## C10HgMn2O10 [P-1], +4.5% biaxial strain in the (010) plane
rVV10 results
calculated direct band gap: 2.474 eV

## C14H12N2O4 [P-1], at 3 GPa
LDA results
calculated direct band gap: 2.224 eV

## stillwellite-type CaBPO5
r²SCAN0 results
calculated direct band gap: 8.573 eV

## AlKTe2 [P42/m], +1.5% biaxial strain in the (001) plane
evGW0@PBEsol results
calculated direct band gap: 4.102 eV

## Hg2SnZn3S6 [P1], -1.2% uniaxial strain along [100]
EV93 results
calculated direct band gap: 1.503 eV

## C8H6Br4 [P-1]
PBE0 results
calculated direct band gap: 4.818 eV

## MgC2 [P42/mnm], -0.75% biaxial strain in the (110) plane
AM05 results
calculated direct band gap: 2.876 eV

## Zn2HgCd2Se5 [R3m], on the lattice of Mg2HgZn2Se5
HSE06 results
calculated direct band gap: 1.210 eV

## NaCsO2 [C2/c]
LAK results
calculated direct band gap: 2.504 eV

## K2LiScBr6 [I4/m], +0.75% biaxial strain in the (001) plane
HSE06 results
calculated direct band gap: 4.548 eV
strain-induced change in total energy: 0.237 meV per atom
direction-averaged in-plane stress σip (positive for tension): 0.179 GPa

## SnNaF2Br [P21/m], on the lattice of NaSnF2Cl
HSE06 results
calculated direct band gap: 4.182 eV
directional harmonic mean hole mass ⟨1/mh*⟩⁻¹: 1.162 m_0

## SnZn4Se5 [I-4m2]
PBEsol results
calculated direct band gap: 0.902 eV

## TiLaSbO6 [P312]
HSE06 results
calculated direct band gap: 4.797 eV

## SnO [I4/m], +2.4% biaxial strain in the (100) plane
MS-B86bl results
calculated direct band gap: 1.538 eV
lab value: unstrained SnO (P4/nmm): smallest direct gap = 2.5 eV

## CO2 [Pbcn]
HSE06+D3 results
calculated direct band gap: 8.344 eV

## CBr2Se4 [Pna21], at 1 GPa
DD-RSH-CAM results
calculated direct band gap: 2.445 eV